Computed values

- AlN5Si3 (P2_1/m): DFT-r2SCAN net spin moment 0.00 μ_B/atom